DFT results

Crystal	Symmetry	Case	Method	Remark	Result
HfSTe	P3m1	-	r²SCAN	-	density of states within about 0.2 eV of the Fermi level 0.148 states/eV per atom
HfTeS2	P21/m	-	PBE+D3(BJ)	-	density of states within about 0.2 eV of the Fermi level 0.070 states/eV per atom
ordered Mg0.75Cd0.25	-	(0001) surface slab, ca. 10 Å thick, outermost cadmium exchanged for lead	optB86b-vdW	doubtful	density of states within about 0.2 eV of the Fermi level 0.412 states/eV per atom
HfZrZn	-	(110) film, about 9 Å thick, with Mg for the outermost Zn	PBEsol	-	density of states within about 0.2 eV of the Fermi level 1.045 states/eV per atom
NaY2ScS4 (010)	C2/m	d_slab = 9.7 Å	r²SCAN	-	density of states within about 0.2 eV of the Fermi level 0.412 states/eV per atom
ScGa (110)	Pm-3m	d_slab = 4.7 Å	PBEsol	-	density of states within about 0.2 eV of the Fermi level 1.047 states/eV per atom
AgInSTe (11-20)	R3m	d_slab = 5.9 Å	PBE+D3(BJ)	-	density of states within about 0.2 eV of the Fermi level 0.623 states/eV per atom
ZnSnCTe	R3m	(11-20) surface, 5.6 Å film	LDA	-	density of states within about 0.2 eV of the Fermi level 0.241 states/eV per atom
HfSi2	Fddd	-	PBE	-	density of states within about 0.2 eV of the Fermi level 0.305 states/eV per atom
NbSe2	R-3m	sheet, 1 layer	LDA	-	density of states within about 0.2 eV of the Fermi level 0.685 states/eV per atom
Ni2GeNb	Pmmn	-	PBEsol	-	density of states within about 0.2 eV of the Fermi level 0.927 states/eV per atom
C54 TiGe2	-	-	optB88-vdW	-	density of states within about 0.2 eV of the Fermi level 0.373 states/eV per atom
ScVC2 (10-10)	R-3m	d_slab = 4.4 Å	PBE	-	density of states within about 0.2 eV of the Fermi level 0.744 states/eV per atom
ordered WGe0.5Si1.5	Amm2	-	PBEsol	-	density of states within about 0.2 eV of the Fermi level 0.116 states/eV per atom
TiSSe	P3m1	ultrathin sheet, thickness of 3 layers	MS2	-	density of states within about 0.2 eV of the Fermi level 0.181 states/eV per atom
corundum-type V2O3 (0001)	R-3c	d_slab = 9.6 Å	WC	-	density of states within about 0.2 eV of the Fermi level 0.508 states/eV per atom; spin polarisation near the Fermi level 81.25 %; largest spin moment on one atom 2.047 μB
Ag2NiSn (100)	P4/nmm	d_slab = 6.3 Å	PBEsol	doubtful	density of states within about 0.2 eV of the Fermi level 0.511 states/eV per atom
LaSbTe	P4/nmm	-	PBE	doubtful	density of states within about 0.2 eV of the Fermi level 0.210 states/eV per atom
PtPd (100)	C2/m	d_slab = 18.2 Å	PBE	-	density of states within about 0.2 eV of the Fermi level 2.093 states/eV per atom
CuBiOTe	P4/nmm	-	PBEsol	doubtful	density of states within about 0.2 eV of the Fermi level 0.085 states/eV per atom
WMo	Cmmm	-	LDA	-	density of states within about 0.2 eV of the Fermi level 0.540 states/eV per atom; mean Fermi velocity 7.847 10⁵ m/s
HfVGe (001)	I4/mmm	d_slab = 14.4 Å	LDA	-	density of states within about 0.2 eV of the Fermi level 0.674 states/eV per atom
hexagonal NbSi2 (0001)	-	d_slab = 6.6 Å	r²SCAN	-	density of states within about 0.2 eV of the Fermi level 0.851 states/eV per atom
VSSe	P3m1	-	RPBE	-	density of states within about 0.2 eV of the Fermi level 0.759 states/eV per atom
MnAu2 (001)	I4/mmm	d_slab = 4.3 Å	PBEsol	-	density of states within about 0.2 eV of the Fermi level 0.440 states/eV per atom; spin polarisation near the Fermi level -27.61 %; largest spin moment on one atom 4.042 μB
Ni3Fe	-	(111) film, about 8 Å thick, with Pt for the outermost Ni	revPBE	-	density of states within about 0.2 eV of the Fermi level 0.716 states/eV per atom; spin polarisation near the Fermi level -57.96 %; largest spin moment on one atom 2.995 μB
LiTiO2 (100)	I41/amd	d_slab = 4.1 Å	PBEsol	-	density of states within about 0.2 eV of the Fermi level 0.542 states/eV per atom
PdPb2	I4/mcm	(101) surface, 6.8 Å film	PBEsol	doubtful	density of states within about 0.2 eV of the Fermi level 0.704 states/eV per atom
CaGa2	-	(10-10) surface slab, film thickness ~8 Å	PBEsol	doubtful	density of states within about 0.2 eV of the Fermi level 0.729 states/eV per atom
MgHf2N3I	P4/mmm	-	PBEsol	-	density of states within about 0.2 eV of the Fermi level 0.225 states/eV per atom
Ba3Sr	Fm-3m	(110) surface, 6.8 Å film	PBEsol	-	density of states within about 0.2 eV of the Fermi level 1.467 states/eV per atom
TaW3	Fm-3m	(110) surface, 6.7 Å film	PBE	-	density of states within about 0.2 eV of the Fermi level 0.992 states/eV per atom